{"compound": "bare TiN(100)", "system": "reaction [C4H9S]* + MoO2(acac)2 → acac* + [C4H9S]MoO2(acac) (MoO2(acac)2 = bis(acetylacetonato)dioxomolybdenum) at a full inhibitor layer of butanethiol (bound by BuSH → C4H9S* + ½ H2; 5.6 per nm²), less one molecule per cell,, 1.78 nm² cell, gas at 10 Pa", "method": "transition-state theory on r²SCAN+rVV10", "remark": "not checked against measurements; a higher saddle may lie on the way; a structure isn't fully relaxed; from a constrained structure, not a true saddle; its electronic state is in doubt; other bonds change too; the reference layer relaxed to a lower form; with estimated vibrations", "log10 of the site-normalised net rate (s⁻¹) at 150 °C, parallel reactions not considered": -28.7, "log10 of the site-normalised net rate (s⁻¹) at 250 °C, parallel reactions not considered": -24.0, "log10 of the site-normalised net rate (s⁻¹) at 350 °C, parallel reactions not considered": -20.9}
{"compound": "amorphous HfO2 surface bearing 6.7 OH groups per nm²", "system": "reaction [C4H9S]* + HfCp(OMe)3 → OMe* + [C4H9S]Hf(C5H5)(OMe)2 (HfCp(OMe)3 = (cyclopentadienyl)trimethoxohafnium) at a full inhibitor layer of butanethiol (bound by BuSH + OH* → C4H9S* + H2O; 3.3 per nm²), less one molecule per cell,, 1.19 nm² supercell, gas pressure 10 Pa", "method": "transition-state theory on HSE06-D3(BJ)//r²SCAN+rVV10", "remark": "not checked against measurements; no saddle was found; one patch of a glass that a learned potential made; the products lie above the transition state; with estimated vibrations", "log10 of the site-normalised net rate (s⁻¹) at 150 °C, parallel reactions not considered": -13.9, "log10 of the site-normalised net rate (s⁻¹) at 250 °C, parallel reactions not considered": -10.0, "log10 of the site-normalised net rate (s⁻¹) at 350 °C, parallel reactions not considered": -7.7}
{"compound": "0.50 ML O/W(110) in the (2×1) phase (3-fold hollow sites)", "system": "reaction [C2H6N]* + HfCl4 → Cl* + [C2H6N]HfCl3* at a full inhibitor layer of (dimethylamino)trimethylsilane (bound by SiMe3(NMe2) → SiC3H9* + C2H6N*; 1.2 per nm²), 1.70 nm² supercell, gas pressure 10 Pa", "method": "transition-state theory on r²SCAN+rVV10", "remark": "not checked against measurements; a higher saddle may lie on the way; an unconfirmed saddle; other bonds change too; the product can fall back, so it assumes a further step that takes 1 s; with estimated vibrations", "log10 of the site-normalised net rate (s⁻¹) at 150 °C, parallel reactions not considered": -1.6, "log10 of the site-normalised net rate (s⁻¹) at 250 °C, parallel reactions not considered": 1.0, "log10 of the site-normalised net rate (s⁻¹) at 350 °C, parallel reactions not considered": 1.1}
{"compound": "bare Ru(0001)", "system": "reaction Ru(EtCp)(dmpd) → C14H19Ru* + H* (by C-H scission; Ru(EtCp)(dmpd) = (2,4-dimethylpentadienyl)(ethylcyclopentadienyl)ruthenium) at a full inhibitor layer of ethanol (bound by EtOH → C2H5O* + ½ H2; 5.7 per nm²), 1.57 nm² cell, gas at 10 Pa", "method": "transition-state theory on rev-vdW-DF2//r²SCAN+rVV10", "remark": "not checked against measurements; an unconfirmed saddle; assumes that the H is carried off; the inhibitors move aside, over an unknown barrier; with estimated vibrations", "log10 of the site-normalised net rate (s⁻¹) at 150 °C, parallel reactions not considered": -15.5, "log10 of the site-normalised net rate (s⁻¹) at 250 °C, parallel reactions not considered": -12.8, "log10 of the site-normalised net rate (s⁻¹) at 350 °C, parallel reactions not considered": -10.9}
{"compound": "amorphous Al2O3 with 7.2 F per nm²", "system": "reaction Ru(tmm)(CO)3 → Ru(tmm)(CO)2* + CO (Ru(tmm)(CO)3 = tricarbonyl(trimethylenemethane)ruthenium) at a full inhibitor layer of (dimethylamino)trimethylsilane (bound by SiMe3(NMe2) → SiMe3(NMe2)*; 0.9 per nm²), 1.11 nm² cell, gas at 10 Pa", "method": "transition-state theory on HSE06-D3(BJ)//r²SCAN+rVV10", "remark": "not checked against measurements; one patch of a glass that a learned potential made; the slab has a lower form; with estimated vibrations", "log10 of the site-normalised net rate (s⁻¹) at 150 °C, parallel reactions not considered": -11.7, "log10 of the site-normalised net rate (s⁻¹) at 250 °C, parallel reactions not considered": -9.5, "log10 of the site-normalised net rate (s⁻¹) at 350 °C, parallel reactions not considered": -7.9}
{"compound": "amorphous SiO2 with 4.1 OH per nm²", "system": "reaction AlHMe2 → AlC2H6* + H* (AlHMe2 = hydridodimethylaluminium) at a full inhibitor layer of (dimethylamino)trimethylsilane (bound by SiMe3(NMe2) + H* → SiC3H9* + C2H7N; 2.8 per nm²), 1.45 nm² cell, gas at 10 Pa", "method": "transition-state theory on HSE06-D3(BJ)//r²SCAN+rVV10", "remark": "not checked against measurements; one patch of a glass that a learned potential made; the slab has a lower form; with estimated vibrations", "log10 of the site-normalised net rate (s⁻¹) at 150 °C, parallel reactions not considered": -3.2, "log10 of the site-normalised net rate (s⁻¹) at 250 °C, parallel reactions not considered": -3.0, "log10 of the site-normalised net rate (s⁻¹) at 350 °C, parallel reactions not considered": -2.9}
{"compound": "bare (111) face of copper", "system": "reaction [C6H6N]* + Si(NCO)4 → NCO* + [C6H6N]Si(NCO)3 at a full inhibitor layer of aniline (bound by aniline → C6H6N* + ½ H2; 5.4 per nm²), 1.48 nm² supercell, gas pressure 10 Pa", "method": "transition-state theory on optB88-vdW//r²SCAN+rVV10", "remark": "not checked against measurements; a higher saddle may lie on the way; a surface atom is drawn up, over an unknown barrier; an unconfirmed saddle; the separated products may be too high; with estimated vibrations", "log10 of the site-normalised net rate (s⁻¹) at 150 °C, parallel reactions not considered": -17.4, "log10 of the site-normalised net rate (s⁻¹) at 250 °C, parallel reactions not considered": -14.5, "log10 of the site-normalised net rate (s⁻¹) at 350 °C, parallel reactions not considered": -12.5}
{"compound": "W native oxide, modeled as a-WO3 with 4.1 OH/nm²", "system": "reaction O-H* + Mo(MeCp)(CO)2(NO) → O-Mo(CO)2(NO)* + MeCpH (Mo(MeCp)(CO)2(NO) = dicarbonyl(methylcyclopentadienyl)(nitrosyl)molybdenum), 1.46 nm² supercell, gas pressure 10 Pa", "method": "transition-state theory on rev-vdW-DF2//r²SCAN+rVV10", "remark": "this method missed its lab check on sticking probabilities; a lower path may exist; one patch of a glass that a learned potential made", "log10 of the site-normalised net rate (s⁻¹) at 150 °C, parallel reactions not considered": -2.2, "log10 of the site-normalised net rate (s⁻¹) at 250 °C, parallel reactions not considered": -2.1, "log10 of the site-normalised net rate (s⁻¹) at 350 °C, parallel reactions not considered": -2.0, "log10 of the site-normalised net rate (s⁻¹) at 450 °C, parallel reactions not considered": -1.8}